r²SCAN-D4//ωB97X-D3(BJ) predicts that the gas-phase dissociative electron attachment e⁻ + Ti(MeCp)I3 → Ti(MeCp)I2 + I⁻ (remark: not checked against measurements) has a thermochemical threshold Eth(0 K) of -0.56 eV.
HSE06 ΔSCF on r²SCAN geometries predicts that a Ga atom (neighbours O at 1.84, 1.84 and 1.87 Å; H at 1.56 Å; nearest metal In at 2.99 Å; 1.56 Å from the defect) at interstitial H (charge -1; as H on metal; nearest metals Ga at 1.6 Å, Ga at 2.0 Å, Ga at 2.8 Å, Zn at 3.3 Å and In at 3.4 Å) in amorphous InGaZnO4 of low density (4.75 g/cm³) (remark: not checked against measurements; a learned potential made the glass; usually not the lowest form at this charge; without the cell's charged background, about 0.2 eV higher per unit of positive charge) has a Ga 2p binding energy relative to the average for gallium in the defect-free film of -0.34 eV.
PBEsol on r²SCAN+rVV10 geometries gives a substrate-free ZrO₂ film with a thickness of 6 cation layers, cut parallel to the (101) plane of the polar Pca21 crystal (polar axis along c, clean surfaces) (remark: not checked against measurements) a bulk energy difference ΔE, parent phase minus monoclinic (P21/c) phase of 52.3 meV per cation.
r²SCAN ΔSCF gives the metal atom (of those within 4 Å) whose 1s level changes most at an O vacancy (charge +2) in a-GaZnO (Ga:Zn = 1:1) (remark: not checked against measurements; a learned potential made the glass; without the cell's charged background, about 0.2 eV higher per unit of positive charge; some sites include a lasting rearrangement of the glass) an average Zn 2p binding energy shift for 6 sites occupied by Zn, with respect to the Zn average in the defect-free film of 0.46 eV, a min. ΔBE(Zn 2p) (6 Zn sites, vs. mean Zn BE of the defect-free film) of 0.04 eV, a maximum ΔEB(Zn 2p) over 6 Zn-occupied sites, referenced to the mean for Zn in the defect-free film of 1.19 eV, an average Zn 2p binding energy shift of the 3 Zn atoms coordinated by 3 O, with respect to the Zn average in the defect-free film of 0.81 eV and an average Zn 2p binding energy shift of the 3 Zn atoms coordinated by 4 O, with respect to the Zn average in the defect-free film of 0.11 eV.
r²SCAN+rVV10 with PBEsol's Born charges and ε∞ gives Al-doped rutile TiO₂ with 2 Al replacing Ti and 1 O vacancy per 8 formula units (lowest-energy configuration found, (101) film under +1% biaxial strain, space group P1, ideal rutile axes, single domain, 0 K, constant strain) (remark: this method missed its lab check; undoped rutile TiO2 comes out much too soft) a smallest principal value of the zero-frequency dielectric tensor of 27.1, a principal static dielectric constant ε2 (ε1 ≤ ε2 ≤ ε3) of 29.3 and a max. principal static k-value of 73.0.
r²SCAN gives La-doped m-HfO₂ (P21/c), 6.25 cat% La, with 1.56% compensating O vacancies (stress-free, Hf₃₀La₂O₆₃ SQS supercell, one configuration) (remark: not checked against measurements) a relative energy with respect to the ferroelectric Pca2_1 phase of -32.2 meV per formula unit.
r²SCAN ΔSCF gives H at an interstitial site next to a Mg-on-Si substitution in 4H-SiC (4H polytype, charge -1, on the Si site with 4 C at 1.88 to 1.89 Å, atom: C with 1 H at 1.09 Å, 3 Si at 1.87 to 1.88 Å and 1 Mg at 2.55 Å, 1.1 Å from the defect) (remark: such values missed their lab check; it made C-H's shift too negative) a C 1s core-level shift relative to the same site in the perfect crystal of 0.07 eV and a C 1s BE shift referenced to the mean over C sites in the pristine host of 0.10 eV.
RPBE gives Al₂CuMg in Cmcm (remark: not checked against measurements) a Fermi surface area (both spin channels included) of 24.7 Å⁻², an average carrier speed at the Fermi level of 10.3 ×10⁵ m/s and a density of states at the Fermi level of 0.281 states/(eV atom).
RPBE//r²SCAN+rVV10 predicts that the etch step *PtCl3 + *Cl → PtCl4(g) (the Pt is an adatom, and takes Cl from the terrace) on Pt(111) with 0.9 Cl per nm² on its terrace (1.07 nm² cell) (remark: not checked against measurements; its electronic state is in doubt) has an E_rxn to the adsorbed product state of 0.27 eV and an E(adsorbed product, lowest form found) − E(reactant state) of 0.19 eV.
CCSD(T)//ωB97X-D3(BJ) gives the gas-phase dissociative ionization e⁻ + tBuBr → tBu⁺ + Br + 2 e⁻ (parent molecule: tert-butyl bromide) a thermochemical threshold Eth(0 K) of 9.79 eV.
transition-state theory on optB88-vdW//r²SCAN+rVV10 predicts that the reaction [C4H9S]* + MoO2Cl2 → Cl* + [C4H9S]MoO2Cl at a full inhibitor layer of butanethiol (bound by BuSH → C4H9S* + H*; 5.1 per nm²) on bare C54-TiSi2(001) (1.57 nm² cell, gas at 10 Pa) (remark: not checked against measurements; from a constrained structure, not a true saddle; the slab has a lower form; the true top may be higher; with estimated vibrations) has an Ea(from adsorbed state, 400 °C) in the Arrhenius rate law of 1.04 eV, a decadic logarithm of the rate coefficient in s⁻¹ for reaction out of the adsorbed state at 400 °C of 2.6 and a log10 of the reactive sticking probability at 400 °C of -9.1.
transition-state theory on HSE06-D3(BJ)//r²SCAN+rVV10 predicts that the etch step (*O)3SiF + HF(g) → (*O)2SiF2 + *OH (HF breaking the Si-O back bond, with a neighbouring group of the surface as the proton's relay) on amorphous SiO2 with 4.1 OH per nm² (at a site where one Si atom starts bonded to F at 1.59, O at 1.60, O at 1.63, O at 1.63 Å, 1.45 nm² cell) (remark: r2SCAN+rVV10 missed its lab check on barriers; one patch of a glass that a learned potential made; one site of one small amorphous model; the reference surface relaxed to a lower form; the surface is metastable, as it has a lower form) has a log10 of the gas-surface reaction rate per open site in s⁻¹ at 1 Torr and 25 °C, gas phase as the initial state of -19.2, a log10 of the gas-surface reaction rate per open site in s⁻¹ at 1 Torr and 250 °C, gas phase as the initial state of -10.2, a log10 of the gas-surface reaction rate per open site in s⁻¹ at 1 Torr and 600 °C, gas phase as the initial state of -5.4, a lg(k/s⁻¹) at 25 °C, reactant already adsorbed of -17.8, a lg(k/s⁻¹) at 250 °C, reactant already adsorbed of -4.9 and a lg(k/s⁻¹) at 600 °C, reactant already adsorbed of 1.9.
ωB97X-D3(BJ) gives gaseous GeCl2(thf)⁻ (doublet, in loosely held pieces, anion of: dichloro(tetrahydrofuran)germanium) a shortest Ge–Cl distance of 2.313 Å and a Ge–O distance of 4.897 Å.
r²SCAN+rVV10 gives the ligand transfer F* + TiCl4 → Cl* + TiFCl3, which hands Cl to a top Hf atom (originally bonded to 6 F) on (100) HfF₄ (1.52 nm² surface cell) (remark: the saddle may be that of another motion) a Bader charge on the reacting Hf atom in the transition state of 2.85 e, a Bader charge on the reacting F atom in the transition state of -0.73 e, a Bader charge on the reacting Ti atom in the transition state of 2.12 e and a Bader charge on the reacting Cl atom in the transition state of -0.59 e.
scalar-relativistic CCSD(T) predicts that the He–Rb pair (neutral atoms, isolated) (lowest electronic state found, head-on collision, vs. center-of-mass energy) (remark: not checked against measurements) has a closest-approach distance at 1 eV of 1.968 Å, a closest-approach distance at 3 eV of 1.646 Å, a closest-approach distance at 10 eV of 1.293 Å, a closest-approach distance at 30 eV of 0.954 Å, a closest-approach distance at 100 eV of 0.642 Å and a closest-approach distance at 300 eV of 0.4296 Å.
r²SCAN+rVV10 gives a surface Ti atom (bonded to 5 N, and to Cl of the adsorbate; 0.1 Å below the adsorbate-free surface's top heavy atom; one of 3 alike) beside intact adsorbed SiHCl3 on bare TiN(100) (coverage 0.86 per nm²) (remark: at best metastable, as a reacted form is lower) a smallest bond length d(Ti–N) of 2.01 Å, a longest Ti–N bond of 2.26 Å and a titanium–chlorine bond distance to the adsorbate of 2.67 Å.